Compound; Space group; System; Method; Calculated electronic band gap [eV]
BaCaTi2O6; Fm-3m; -; HSE03; 3.1
half-Heusler ScNiBi; -; -; DFT-LDA; 0.2
GeBiSbTe4; -; freestanding sheet; HSE06 hybrid DFT; 1.3
ReMo3O12; Pm; -; rVV10; 0.0